NiRu3Co4 (space group C222) | r2SCAN+rVV10 | formation energy 0.17 eV per atom